Relaxed structures from a DFT study of a neutral S atom on Ge's site in clean Ge(001)-2×1

They can include metastable forms and reference structures, such as a clean host or a free molecule. Learned potentials proposed many of the starting structures, and made any amorphous part.

A slab (Ge111H16S), relaxed in r2SCAN+rVV10 with the first 32 atoms held:
128
Lattice="11.3144 0 0 0 11.3144 0 0 0 32.5" pbc="T T F"
H 3.415 0.586 6
H 9.072 0.586 6
H 5.071 2.242 6
H 10.728 2.242 6
H 0.586 3.415 6
H 6.244 3.415 6
H 2.242 5.071 6
H 7.899 5.071 6
H 3.415 6.244 6
H 9.072 6.244 6
H 5.071 7.899 6
H 10.728 7.899 6
H 0.586 9.072 6
H 6.244 9.072 6
H 2.242 10.728 6
H 7.899 10.728 6
Ge 4.243 1.414 7
Ge 9.9 1.414 7
Ge 1.414 4.243 7
Ge 7.072 4.243 7
Ge 4.243 7.072 7
Ge 9.9 7.072 7
Ge 1.414 9.9 7
Ge 7.072 9.9 7
Ge 0 0 8.414
Ge 5.657 0 8.414
Ge 2.829 2.829 8.414
Ge 8.486 2.829 8.414
Ge 0 5.657 8.414
Ge 5.657 5.657 8.414
Ge 2.829 8.486 8.414
Ge 8.486 8.486 8.414
Ge 1.415 1.415 9.817
Ge 7.072 1.414 9.825
Ge 4.243 4.243 9.825
Ge 9.9 4.243 9.818
Ge 1.414 7.072 9.825
Ge 7.071 7.071 9.817
Ge 4.243 9.9 9.818
Ge 9.9 9.9 9.824
Ge 2.828 0 11.225
Ge 8.486 -0.001 11.239
Ge 0 2.828 11.225
Ge 5.658 2.828 11.239
Ge 2.828 5.658 11.239
Ge 8.485 5.657 11.225
Ge -0.001 8.486 11.239
Ge 5.657 8.485 11.225
Ge 4.238 1.407 12.644
Ge 9.907 1.419 12.645
Ge 1.407 4.238 12.644
Ge 7.078 4.247 12.645
Ge 4.247 7.079 12.645
Ge 9.892 7.067 12.644
Ge 1.418 9.908 12.645
Ge 7.066 9.893 12.644
Ge 0.008 0.009 14.062
Ge 2.819 2.82 14.054
Ge 8.496 2.834 14.057
Ge 11.3 5.648 14.057
Ge 5.667 5.667 14.055
Ge 2.834 8.497 14.057
Ge 8.479 8.479 14.059
Ge 5.648 11.301 14.057
Ge 7.078 1.403 15.441
Ge 4.243 4.243 15.44
Ge 1.403 7.079 15.441
Ge 1.417 1.417 15.498
Ge 9.899 4.24 15.501
Ge 7.071 7.072 15.496
Ge 4.24 9.9 15.501
Ge 9.9 9.901 15.452
Ge 5.661 2.823 16.831
Ge 2.822 5.661 16.831
Ge 2.821 0.002 16.929
Ge 0.001 2.822 16.928
Ge 8.485 5.663 16.923
Ge 5.662 8.486 16.923
Ge 11.31 8.487 16.86
Ge 8.487 11.311 16.86
Ge 4.304 1.425 18.295
Ge 9.88 1.383 18.311
Ge 7.059 4.186 18.287
Ge 1.424 4.304 18.294
Ge 4.186 7.059 18.286
Ge 9.92 7.097 18.31
Ge 1.383 9.88 18.311
Ge 7.097 9.92 18.31
Ge 2.812 2.814 19.647
Ge 5.704 0.029 19.737
Ge 8.469 2.798 19.726
Ge 5.643 5.644 19.653
Ge 0.029 5.703 19.736
Ge 2.799 8.469 19.725
Ge 8.5 8.5 19.724
Ge 11.275 11.274 19.736
Ge 1.411 1.411 21.073
S 4.231 4.231 21.148
Ge 9.906 4.248 21.052
Ge 7.05 7.05 21.073
Ge 4.248 9.906 21.052
Ge 7.086 1.423 21.233
Ge 1.424 7.085 21.232
Ge 9.881 9.88 21.252
Ge 11.295 2.821 22.443
Ge 8.482 5.641 22.44
Ge 5.642 8.483 22.439
Ge 2.821 11.295 22.444
Ge 11.31 8.475 22.715
Ge 8.477 11.308 22.716
Ge 5.683 2.783 22.756
Ge 2.786 5.68 22.751
Ge 4.231 1.246 24.043
Ge 10.044 1.382 24.035
Ge 1.25 4.228 24.04
Ge 7.041 4.409 24.039
Ge 9.911 6.911 24.029
Ge 4.412 7.038 24.037
Ge 6.913 9.909 24.029
Ge 1.384 10.041 24.035
Ge 2.11 2.107 24.838
Ge 9.165 3.503 24.819
Ge 7.777 7.775 24.793
Ge 3.504 9.159 24.818
Ge 0.427 0.425 25.647
Ge 10.845 5.205 25.632
Ge 5.206 10.839 25.633
Ge 6.103 6.101 25.657

A slab (Ge111H16S, net moment 1 μB), relaxed in r2SCAN+rVV10 with the first 32 atoms held:
128
Lattice="11.3144 0 0 0 11.3144 0 0 0 32.5" pbc="T T F"
H 3.415 0.586 6
H 9.072 0.586 6
H 5.071 2.242 6
H 10.728 2.242 6
H 0.586 3.415 6
H 6.244 3.415 6
H 2.242 5.071 6
H 7.899 5.071 6
H 3.415 6.244 6
H 9.072 6.244 6
H 5.071 7.899 6
H 10.728 7.899 6
H 0.586 9.072 6
H 6.244 9.072 6
H 2.242 10.728 6
H 7.899 10.728 6
Ge 4.243 1.414 7
Ge 9.9 1.414 7
Ge 1.414 4.243 7
Ge 7.072 4.243 7
Ge 4.243 7.072 7
Ge 9.9 7.072 7
Ge 1.414 9.9 7
Ge 7.072 9.9 7
Ge 0 0 8.414
Ge 5.657 0 8.414
Ge 2.829 2.829 8.414
Ge 8.486 2.829 8.414
Ge 0 5.657 8.414
Ge 5.657 5.657 8.414
Ge 2.829 8.486 8.414
Ge 8.486 8.486 8.414
Ge 1.415 1.414 9.818
Ge 7.072 1.414 9.825
Ge 4.243 4.243 9.825
Ge 9.9 4.243 9.818
Ge 1.414 7.072 9.825
Ge 7.071 7.071 9.818
Ge 4.243 9.9 9.818
Ge 9.9 9.9 9.825
Ge 2.828 0 11.225
Ge 8.486 -0.001 11.239
Ge 0 2.828 11.225
Ge 5.657 2.828 11.239
Ge 2.827 5.658 11.239
Ge 8.485 5.657 11.225
Ge -0.001 8.486 11.239
Ge 5.657 8.485 11.225
Ge 4.238 1.407 12.644
Ge 9.907 1.418 12.645
Ge 1.407 4.238 12.644
Ge 7.078 4.246 12.645
Ge 4.247 7.078 12.645
Ge 9.893 7.066 12.644
Ge 1.418 9.908 12.645
Ge 7.066 9.892 12.644
Ge 0.008 0.009 14.062
Ge 2.819 2.819 14.054
Ge 8.496 2.834 14.057
Ge 11.3 5.648 14.056
Ge 5.667 5.667 14.055
Ge 2.833 8.496 14.057
Ge 8.478 8.479 14.059
Ge 5.648 11.301 14.056
Ge 7.079 1.402 15.441
Ge 4.243 4.243 15.439
Ge 1.403 7.078 15.441
Ge 1.416 1.417 15.498
Ge 9.898 4.241 15.5
Ge 7.071 7.071 15.496
Ge 4.239 9.899 15.5
Ge 9.9 9.9 15.451
Ge 5.661 2.822 16.83
Ge 2.823 5.661 16.831
Ge 2.821 0.001 16.929
Ge 0 2.822 16.928
Ge 8.484 5.662 16.924
Ge 5.662 8.485 16.923
Ge 11.31 8.487 16.859
Ge 8.487 11.31 16.86
Ge 4.303 1.424 18.293
Ge 9.88 1.383 18.312
Ge 7.058 4.185 18.286
Ge 1.423 4.304 18.292
Ge 4.185 7.059 18.286
Ge 9.919 7.097 18.31
Ge 1.382 9.88 18.311
Ge 7.096 9.92 18.31
Ge 2.811 2.813 19.642
Ge 5.704 0.03 19.736
Ge 8.468 2.798 19.726
Ge 5.641 5.641 19.653
Ge 0.029 5.704 19.736
Ge 2.797 8.468 19.725
Ge 8.498 8.499 19.725
Ge 11.275 11.275 19.736
Ge 4.247 9.906 21.049
Ge 1.412 1.412 21.073
S 4.23 4.231 21.139
Ge 9.906 4.248 21.05
Ge 7.048 7.049 21.074
Ge 7.086 1.423 21.234
Ge 1.423 7.086 21.233
Ge 9.88 9.88 21.253
Ge 11.295 2.823 22.443
Ge 8.482 5.64 22.439
Ge 5.639 8.484 22.439
Ge 2.823 11.296 22.441
Ge 11.309 8.477 22.715
Ge 8.476 11.309 22.715
Ge 5.684 2.783 22.756
Ge 2.782 5.684 22.754
Ge 4.23 1.248 24.04
Ge 10.043 1.384 24.034
Ge 1.249 4.229 24.041
Ge 7.041 4.408 24.038
Ge 9.912 6.911 24.029
Ge 4.408 7.04 24.037
Ge 6.911 9.91 24.028
Ge 1.385 10.044 24.032
Ge 2.108 2.107 24.839
Ge 9.164 3.504 24.822
Ge 7.775 7.774 24.788
Ge 3.505 9.163 24.82
Ge 0.425 0.424 25.647
Ge 10.844 5.206 25.632
Ge 5.206 10.843 25.632
Ge 6.101 6.101 25.653

A slab (Ge111H16S), relaxed in r2SCAN+rVV10 with the first 32 atoms held:
128
Lattice="11.3144 0 0 0 11.3144 0 0 0 32.5" pbc="T T F"
H 3.415 0.586 6
H 9.072 0.586 6
H 5.071 2.242 6
H 10.728 2.242 6
H 0.586 3.415 6
H 6.244 3.415 6
H 2.242 5.071 6
H 7.899 5.071 6
H 3.415 6.244 6
H 9.072 6.244 6
H 5.071 7.899 6
H 10.728 7.899 6
H 0.586 9.072 6
H 6.244 9.072 6
H 2.242 10.728 6
H 7.899 10.728 6
Ge 4.243 1.414 7
Ge 9.9 1.414 7
Ge 1.414 4.243 7
Ge 7.072 4.243 7
Ge 4.243 7.072 7
Ge 9.9 7.072 7
Ge 1.414 9.9 7
Ge 7.072 9.9 7
Ge 0 0 8.414
Ge 5.657 0 8.414
Ge 2.829 2.829 8.414
Ge 8.486 2.829 8.414
Ge 0 5.657 8.414
Ge 5.657 5.657 8.414
Ge 2.829 8.486 8.414
Ge 8.486 8.486 8.414
Ge 1.414 1.415 9.817
Ge 7.072 1.414 9.825
Ge 4.243 4.243 9.824
Ge 9.9 4.243 9.818
Ge 1.414 7.072 9.825
Ge 7.071 7.071 9.818
Ge 4.243 9.9 9.818
Ge 9.9 9.9 9.824
Ge 2.828 0.001 11.225
Ge 8.486 -0.001 11.239
Ge 0 2.829 11.225
Ge 5.657 2.829 11.238
Ge 2.829 5.658 11.238
Ge 8.485 5.658 11.225
Ge 5.657 8.486 11.225
Ge 11.313 8.487 11.24
Ge 4.238 1.408 12.644
Ge 9.907 1.419 12.644
Ge 1.407 4.239 12.644
Ge 7.077 4.248 12.644
Ge 4.247 7.079 12.644
Ge 9.892 7.067 12.645
Ge 1.418 9.908 12.644
Ge 7.066 9.893 12.645
Ge 0.005 0.007 14.06
Ge 2.817 2.819 14.055
Ge 8.498 2.838 14.056
Ge 5.665 5.667 14.055
Ge 11.305 5.652 14.057
Ge 2.837 8.499 14.056
Ge 8.476 8.477 14.062
Ge 5.651 11.306 14.057
Ge 7.081 1.41 15.442
Ge 4.24 4.244 15.439
Ge 1.407 7.084 15.441
Ge 1.413 1.416 15.496
Ge 9.9 4.246 15.498
Ge 7.068 7.07 15.5
Ge 4.244 9.902 15.499
Ge 9.897 9.901 15.452
Ge 5.66 2.827 16.831
Ge 2.823 5.664 16.832
Ge 2.822 0.001 16.923
Ge 8.487 0.001 16.86
Ge 11.313 2.825 16.923
Ge 8.487 5.665 16.928
Ge 5.663 8.489 16.929
Ge 11.312 8.491 16.859
Ge 4.296 1.428 18.284
Ge 9.88 1.389 18.311
Ge 7.062 4.185 18.291
Ge 1.425 4.3 18.286
Ge 4.183 7.065 18.293
Ge 9.922 7.103 18.312
Ge 1.388 9.881 18.31
Ge 7.102 9.924 18.313
Ge 5.677 5.678 19.64
Ge 5.686 0.022 19.725
Ge 2.84 2.842 19.652
Ge 8.454 2.784 19.735
Ge 0.02 5.69 19.728
Ge 2.781 8.457 19.737
Ge 8.528 8.529 19.734
Ge 11.298 11.3 19.726
Ge 9.893 4.24 21.046
Ge 4.235 9.898 21.048
Ge 1.434 1.439 21.072
S 4.251 4.262 21.142
Ge 7.074 7.08 21.069
Ge 7.057 1.408 21.235
Ge 1.405 7.061 21.24
Ge 9.919 9.921 21.255
Ge 2.844 0.008 22.439
Ge 0.003 2.853 22.437
Ge 8.508 5.67 22.438
Ge 5.664 8.512 22.438
Ge 8.49 0.016 22.714
Ge 5.688 2.825 22.748
Ge 0.013 8.494 22.719
Ge 2.811 5.702 22.767
Ge 4.075 1.452 24.036
Ge 9.89 1.581 24.025
Ge 1.441 4.082 24.044
Ge 7.24 4.263 24.039
Ge 9.758 7.102 24.034
Ge 4.259 7.252 24.048
Ge 7.101 9.763 24.03
Ge 1.58 9.892 24.034
Ge 0.711 0.714 24.784
Ge 10.631 4.982 24.834
Ge 6.387 6.39 24.83
Ge 4.986 10.648 24.822
Ge 8.952 3.279 25.637
Ge 8.064 8.068 25.643
Ge 3.29 8.973 25.644
Ge 2.38 2.384 25.655

A slab (Ge111H16S, net moment 1 μB), relaxed in r2SCAN+rVV10 with the first 32 atoms held:
128
Lattice="11.3144 0 0 0 11.3144 0 0 0 32.5" pbc="T T F"
H 3.415 0.586 6
H 9.072 0.586 6
H 5.071 2.242 6
H 10.728 2.242 6
H 0.586 3.415 6
H 6.244 3.415 6
H 2.242 5.071 6
H 7.899 5.071 6
H 3.415 6.244 6
H 9.072 6.244 6
H 5.071 7.899 6
H 10.728 7.899 6
H 0.586 9.072 6
H 6.244 9.072 6
H 2.242 10.728 6
H 7.899 10.728 6
Ge 4.243 1.414 7
Ge 9.9 1.414 7
Ge 1.414 4.243 7
Ge 7.072 4.243 7
Ge 4.243 7.072 7
Ge 9.9 7.072 7
Ge 1.414 9.9 7
Ge 7.072 9.9 7
Ge 0 0 8.414
Ge 5.657 0 8.414
Ge 2.829 2.829 8.414
Ge 8.486 2.829 8.414
Ge 0 5.657 8.414
Ge 5.657 5.657 8.414
Ge 2.829 8.486 8.414
Ge 8.486 8.486 8.414
Ge 1.415 1.415 9.817
Ge 7.072 1.414 9.825
Ge 4.243 4.243 9.825
Ge 9.9 4.243 9.817
Ge 1.414 7.072 9.825
Ge 7.071 7.071 9.817
Ge 4.243 9.9 9.817
Ge 9.9 9.9 9.824
Ge 2.829 0 11.225
Ge 8.487 -0.001 11.239
Ge 0.001 2.829 11.225
Ge 5.658 2.828 11.239
Ge 2.829 5.658 11.239
Ge 8.486 5.658 11.225
Ge 0 8.486 11.239
Ge 5.658 8.486 11.225
Ge 4.24 1.407 12.645
Ge 9.909 1.419 12.643
Ge 1.407 4.239 12.645
Ge 7.079 4.248 12.644
Ge 4.248 7.078 12.644
Ge 9.893 7.067 12.645
Ge 1.42 9.907 12.644
Ge 7.068 9.892 12.644
Ge 0.008 0.007 14.059
Ge 2.819 2.818 14.055
Ge 8.5 2.837 14.056
Ge 5.667 5.666 14.055
Ge 11.304 5.652 14.058
Ge 2.838 8.5 14.056
Ge 8.478 8.477 14.062
Ge 5.653 11.303 14.057
Ge 7.083 1.407 15.441
Ge 4.243 4.243 15.439
Ge 1.407 7.083 15.441
Ge 1.415 1.414 15.496
Ge 9.902 4.245 15.5
Ge 7.07 7.069 15.499
Ge 4.246 9.9 15.5
Ge 9.901 9.9 15.452
Ge 5.664 2.825 16.831
Ge 2.825 5.664 16.831
Ge 2.825 0 16.923
Ge 8.49 -0.001 16.86
Ge 0.002 2.824 16.924
Ge 8.486 5.664 16.928
Ge -0.001 8.491 16.861
Ge 5.665 8.485 16.929
Ge 4.301 1.426 18.285
Ge 9.881 1.389 18.31
Ge 7.063 4.182 18.293
Ge 1.428 4.301 18.287
Ge 4.183 7.062 18.294
Ge 9.922 7.103 18.313
Ge 1.39 9.881 18.311
Ge 7.104 9.921 18.312
Ge 5.675 5.673 19.644
Ge 5.689 0.018 19.725
Ge 2.845 2.842 19.652
Ge 8.457 2.783 19.736
Ge 0.019 5.689 19.727
Ge 2.782 8.456 19.738
Ge 8.525 8.526 19.737
Ge 11.301 11.302 19.725
Ge 9.894 4.24 21.05
Ge 1.436 1.439 21.074
S 4.257 4.257 21.141
Ge 7.073 7.076 21.076
Ge 4.238 9.896 21.051
Ge 7.063 1.402 21.233
Ge 1.4 7.064 21.237
Ge 9.919 9.921 21.254
Ge 2.845 0.004 22.438
Ge 0.002 2.849 22.439
Ge 8.505 5.666 22.442
Ge 5.662 8.507 22.446
Ge 8.491 0.011 22.715
Ge 0.009 8.493 22.717
Ge 5.701 2.806 22.751
Ge 2.801 5.708 22.762
Ge 4.076 1.448 24.034
Ge 9.889 1.577 24.028
Ge 1.442 4.08 24.041
Ge 7.235 4.261 24.039
Ge 9.757 7.103 24.035
Ge 4.254 7.244 24.047
Ge 7.102 9.76 24.035
Ge 1.574 9.893 24.03
Ge 0.711 0.715 24.788
Ge 10.632 4.981 24.822
Ge 6.377 6.382 24.839
Ge 4.983 10.641 24.822
Ge 8.951 3.28 25.632
Ge 8.062 8.064 25.647
Ge 3.28 8.965 25.637
Ge 2.385 2.386 25.653

A slab (Ge111H16S), relaxed in r2SCAN+rVV10 with the first 32 atoms held:
128
Lattice="11.3144 0 0 0 11.3144 0 0 0 32.5" pbc="T T F"
H 3.415 0.586 6
H 9.072 0.586 6
H 5.071 2.242 6
H 10.728 2.242 6
H 0.586 3.415 6
H 6.244 3.415 6
H 2.242 5.071 6
H 7.899 5.071 6
H 3.415 6.244 6
H 9.072 6.244 6
H 5.071 7.899 6
H 10.728 7.899 6
H 0.586 9.072 6
H 6.244 9.072 6
H 2.242 10.728 6
H 7.899 10.728 6
Ge 4.243 1.414 7
Ge 9.9 1.414 7
Ge 1.414 4.243 7
Ge 7.072 4.243 7
Ge 4.243 7.072 7
Ge 9.9 7.072 7
Ge 1.414 9.9 7
Ge 7.072 9.9 7
Ge 0 0 8.414
Ge 5.657 0 8.414
Ge 2.829 2.829 8.414
Ge 8.486 2.829 8.414
Ge 0 5.657 8.414
Ge 5.657 5.657 8.414
Ge 2.829 8.486 8.414
Ge 8.486 8.486 8.414
Ge 1.413 1.415 9.816
Ge 7.072 1.414 9.824
Ge 4.243 4.244 9.823
Ge 9.901 4.242 9.818
Ge 1.414 7.072 9.825
Ge 7.073 7.07 9.82
Ge 4.242 9.901 9.819
Ge 9.899 9.9 9.823
Ge 2.826 0.003 11.226
Ge 0.001 2.828 11.226
Ge 5.657 2.83 11.236
Ge 2.83 5.658 11.238
Ge 8.488 5.655 11.229
Ge -0.001 8.487 11.237
Ge 5.657 8.486 11.226
Ge 8.486 11.313 11.237
Ge 4.235 1.414 12.642
Ge 9.906 1.416 12.643
Ge 1.413 4.236 12.642
Ge 7.078 4.243 12.646
Ge 4.248 7.077 12.646
Ge 9.899 7.066 12.646
Ge 1.415 9.908 12.643
Ge 7.066 9.895 12.645
Ge 0.007 0.01 14.063
Ge 2.824 2.826 14.062
Ge 8.491 2.824 14.057
Ge 0.001 5.647 14.055
Ge 5.669 5.665 14.056
Ge 2.831 8.497 14.052
Ge 8.481 8.479 14.057
Ge 5.643 11.31 14.051
Ge 1.419 7.074 15.448
Ge 1.417 1.417 15.498
Ge 7.063 1.405 15.451
Ge 9.906 4.234 15.478
Ge 4.249 4.251 15.452
Ge 7.076 7.072 15.493
Ge 4.231 9.91 15.485
Ge 9.896 9.9 15.452
Ge 2.826 0.002 16.926
Ge 0 2.832 16.915
Ge 5.654 2.827 16.855
Ge 8.499 5.647 16.9
Ge 2.846 5.675 16.859
Ge -0.001 8.485 16.851
Ge 5.649 8.496 16.897
Ge 8.47 11.299 16.862
Ge 4.275 1.434 18.308
Ge 9.864 1.386 18.281
Ge 7.086 4.197 18.287
Ge 1.442 4.287 18.28
Ge 4.227 7.092 18.315
Ge 9.95 7.057 18.291
Ge 1.393 9.862 18.3
Ge 7.059 9.909 18.317
Ge 8.474 2.786 19.73
Ge 2.867 2.893 19.679
Ge 5.65 5.616 19.673
Ge 0.073 5.701 19.738
Ge 8.519 8.474 19.683
Ge 11.228 11.24 19.674
Ge 5.698 0.048 19.752
Ge 2.794 8.47 19.755
Ge 1.315 1.475 20.928
S 7.086 7.036 20.907
Ge 9.884 4.293 21.024
Ge 4.162 10.008 21.056
Ge 4.243 4.269 21.239
Ge 7.088 1.422 21.258
Ge 1.422 7.098 21.279
Ge 9.865 9.867 21.257
Ge 2.678 0.107 22.341
Ge 11.272 2.842 22.382
Ge 8.494 5.698 22.447
Ge 5.676 2.876 22.668
Ge 2.859 5.68 22.724
Ge 11.288 8.494 22.726
Ge 8.476 11.3 22.723
Ge 5.249 8.872 22.899
Ge 4.172 1.352 23.897
Ge 10.076 1.379 24.005
Ge 1.267 4.249 23.963
Ge 6.986 4.477 24.027
Ge 9.685 7.138 24.033
Ge 1.385 10.107 23.961
Ge 7.248 9.653 24.131
Ge 4.473 6.899 24.184
Ge 9.149 3.543 24.647
Ge 2.063 2.118 24.839
Ge 3.39 8.999 24.886
Ge 5.139 10.664 24.966
Ge 10.749 5.255 25.307
Ge 0.4 0.392 25.665
Ge 8.075 7.976 25.734
Ge 6.206 6.094 25.781

A slab (Ge111H16S), relaxed in r2SCAN+rVV10 with the first 32 atoms held:
128
Lattice="11.3144 0 0 0 11.3144 0 0 0 32.5" pbc="T T F"
H 3.415 0.586 6
H 9.072 0.586 6
H 5.071 2.242 6
H 10.728 2.242 6
H 0.586 3.415 6
H 6.244 3.415 6
H 2.242 5.071 6
H 7.899 5.071 6
H 3.415 6.244 6
H 9.072 6.244 6
H 5.071 7.899 6
H 10.728 7.899 6
H 0.586 9.072 6
H 6.244 9.072 6
H 2.242 10.728 6
H 7.899 10.728 6
Ge 4.243 1.414 7
Ge 9.9 1.414 7
Ge 1.414 4.243 7
Ge 7.072 4.243 7
Ge 4.243 7.072 7
Ge 9.9 7.072 7
Ge 1.414 9.9 7
Ge 7.072 9.9 7
Ge 0 0 8.414
Ge 5.657 0 8.414
Ge 2.829 2.829 8.414
Ge 8.486 2.829 8.414
Ge 0 5.657 8.414
Ge 5.657 5.657 8.414
Ge 2.829 8.486 8.414
Ge 8.486 8.486 8.414
Ge 1.414 1.415 9.816
Ge 7.071 1.414 9.825
Ge 4.243 4.244 9.823
Ge 9.901 4.242 9.818
Ge 1.414 7.071 9.825
Ge 7.073 7.071 9.82
Ge 4.242 9.901 9.819
Ge 9.899 9.9 9.823
Ge 2.826 0.003 11.225
Ge 0.001 2.828 11.226
Ge 5.656 2.829 11.237
Ge 2.83 5.657 11.237
Ge 8.488 5.655 11.229
Ge 5.657 8.486 11.226
Ge 11.313 8.486 11.236
Ge 8.485 11.313 11.238
Ge 4.234 1.413 12.643
Ge 9.907 1.415 12.642
Ge 1.413 4.237 12.643
Ge 7.077 4.244 12.646
Ge 4.248 7.077 12.645
Ge 9.899 7.065 12.646
Ge 1.414 9.908 12.642
Ge 7.065 9.895 12.646
Ge 0.003 0.005 14.063
Ge 2.819 2.821 14.063
Ge 8.495 2.828 14.056
Ge 0.004 5.652 14.057
Ge 5.664 5.662 14.057
Ge 2.833 8.5 14.051
Ge 8.477 8.474 14.056
Ge 5.646 11.312 14.052
Ge 7.069 1.409 15.449
Ge 1.412 1.411 15.497
Ge 4.243 4.247 15.452
Ge 9.909 4.237 15.478
Ge 1.424 7.08 15.451
Ge 7.071 7.068 15.494
Ge 4.233 9.911 15.484
Ge 9.892 9.894 15.452
Ge 2.827 0.002 16.925
Ge 5.658 2.829 16.852
Ge 11.312 2.829 16.914
Ge 8.496 5.644 16.9
Ge 2.845 5.674 16.862
Ge 0.001 8.489 16.855
Ge 5.647 8.495 16.898
Ge 8.468 11.297 16.86
Ge 4.281 1.435 18.3
Ge 9.858 1.386 18.28
Ge 7.086 4.195 18.292
Ge 1.443 4.28 18.28
Ge 4.234 7.084 18.318
Ge 9.946 7.057 18.288
Ge 1.395 9.868 18.307
Ge 7.051 9.916 18.316
Ge 8.444 2.756 19.736
Ge 2.904 2.916 19.673
Ge 5.67 5.626 19.684
Ge 0.044 5.671 19.731
Ge 8.526 8.494 19.675
Ge 11.252 11.277 19.678
Ge 5.673 0.034 19.756
Ge 2.782 8.446 19.752
Ge 1.358 1.512 20.927
S 7.107 7.059 20.911
Ge 9.852 4.258 21.023
Ge 4.138 9.979 21.059
Ge 9.875 9.901 21.238
Ge 7.047 1.407 21.278
Ge 4.278 4.278 21.256
Ge 1.409 7.055 21.259
Ge 2.726 0.151 22.342
Ge 11.306 2.871 22.379
Ge 8.451 5.648 22.45
Ge 5.651 2.855 22.725
Ge 2.848 5.668 22.723
Ge 11.27 8.47 22.668
Ge 8.464 11.284 22.723
Ge 5.27 8.892 22.905
Ge 1.484 9.97 23.898
Ge 4.042 1.443 23.961
Ge 9.897 1.56 23.957
Ge 1.454 4.068 24.002
Ge 7.005 4.461 24.031
Ge 9.671 7.162 24.03
Ge 4.489 6.896 24.139
Ge 7.246 9.669 24.181
Ge 10.605 4.998 24.645
Ge 0.716 0.766 24.826
Ge 5.148 10.754 24.889
Ge 3.481 9.004 24.978
Ge 8.892 3.396 25.296
Ge 2.437 2.429 25.661
Ge 6.173 6.069 25.736
Ge 8.053 7.94 25.782

A slab (Ge111H16S), relaxed in r2SCAN+rVV10 with the first 32 atoms held:
128
Lattice="11.3144 0 0 0 11.3144 0 0 0 32.5" pbc="T T F"
H 3.415 0.586 6
H 9.072 0.586 6
H 5.071 2.242 6
H 10.728 2.242 6
H 0.586 3.415 6
H 6.244 3.415 6
H 2.242 5.071 6
H 7.899 5.071 6
H 3.415 6.244 6
H 9.072 6.244 6
H 5.071 7.899 6
H 10.728 7.899 6
H 0.586 9.072 6
H 6.244 9.072 6
H 2.242 10.728 6
H 7.899 10.728 6
Ge 4.243 1.414 7
Ge 9.9 1.414 7
Ge 1.414 4.243 7
Ge 7.072 4.243 7
Ge 4.243 7.072 7
Ge 9.9 7.072 7
Ge 1.414 9.9 7
Ge 7.072 9.9 7
Ge 0 0 8.414
Ge 5.657 0 8.414
Ge 2.829 2.829 8.414
Ge 8.486 2.829 8.414
Ge 0 5.657 8.414
Ge 5.657 5.657 8.414
Ge 2.829 8.486 8.414
Ge 8.486 8.486 8.414
Ge 1.414 1.414 9.819
Ge 7.072 1.413 9.824
Ge 4.243 4.243 9.824
Ge 9.902 4.241 9.818
Ge 1.415 7.071 9.825
Ge 7.069 7.074 9.819
Ge 4.242 9.9 9.819
Ge 9.899 9.9 9.825
Ge 8.486 0 11.239
Ge 0.002 2.828 11.229
Ge 5.654 2.825 11.237
Ge 2.83 5.657 11.238
Ge 8.485 5.657 11.222
Ge 5.656 8.49 11.23
Ge 11.313 8.484 11.238
Ge 2.827 11.313 11.227
Ge 4.236 1.408 12.648
Ge 9.907 1.417 12.646
Ge 1.415 4.236 12.647
Ge 7.075 4.246 12.638
Ge 4.245 7.079 12.645
Ge 9.892 7.064 12.644
Ge 1.417 9.903 12.645
Ge 7.065 9.901 12.65
Ge 0.009 0.007 14.06
Ge 2.826 2.815 14.067
Ge 8.489 2.836 14.052
Ge 11.304 5.649 14.054
Ge 5.669 5.665 14.052
Ge 2.831 8.49 14.06
Ge 8.481 8.478 14.058
Ge 5.64 11.311 14.071
Ge 1.405 7.067 15.448
Ge 9.9 9.899 15.448
Ge 1.416 1.41 15.501
Ge 7.085 1.415 15.461
Ge 9.906 4.223 15.49
Ge 4.24 4.265 15.454
Ge 7.059 7.077 15.494
Ge 4.235 9.895 15.5
Ge 5.591 2.775 16.848
Ge 11.308 8.481 16.847
Ge -0.001 2.821 16.926
Ge 2.807 5.65 16.859
Ge 8.544 5.707 16.885
Ge 5.651 8.484 16.925
Ge 2.823 11.306 16.923
Ge 8.477 11.295 16.859
Ge 4.247 1.415 18.343
Ge 9.863 1.38 18.292
S 7.008 4.184 18.306
Ge 1.428 4.257 18.313
Ge 4.211 7.034 18.291
Ge 9.937 7.105 18.33
Ge 1.38 9.866 18.306
Ge 7.087 9.914 18.312
Ge 5.693 0.021 19.736
Ge 2.821 2.83 19.731
Ge 0.053 5.701 19.733
Ge 2.799 8.449 19.73
Ge 8.502 8.506 19.726
Ge 11.246 11.252 19.734
Ge 8.482 2.763 19.779
Ge 5.554 5.614 19.782
Ge 1.382 1.373 21.049
Ge 9.9 4.278 21.048
Ge 7.081 7.03 21.042
Ge 4.243 9.893 21.049
Ge 7.045 1.413 21.261
Ge 4.198 4.169 21.268
Ge 1.426 7.081 21.252
Ge 9.872 9.87 21.252
Ge 11.284 2.796 22.417
Ge 5.634 8.441 22.413
Ge 2.816 11.293 22.435
Ge 8.475 5.638 22.461
Ge 5.639 2.806 22.735
Ge 2.813 5.643 22.701
Ge 11.302 8.471 22.707
Ge 8.475 11.302 22.7
Ge 4.231 1.241 24.038
Ge 10.028 1.383 24.025
Ge 1.23 4.249 24.011
Ge 7.036 4.377 24.046
Ge 9.912 6.91 24.04
Ge 4.38 7.028 24.024
Ge 6.895 9.899 24.004
Ge 1.377 10.036 24.028
Ge 2.095 2.117 24.777
Ge 9.173 3.515 24.799
Ge 7.769 7.774 24.774
Ge 3.512 9.166 24.768
Ge 0.428 0.438 25.622
Ge 10.854 5.191 25.637
Ge 6.093 6.102 25.633
Ge 5.188 10.831 25.615
